## N4 Nb2 Ta1 V1 [R3m]
GGA-PBE results
V/N: 10.3 Å³/atom

## C1 N1 Ta1 Zr1 [P3m1], uniaxial strain ∥ [1-100]: +2.4%
GGA-PBEsol results
avg. transverse strain ε$_{T}$: -0.484 %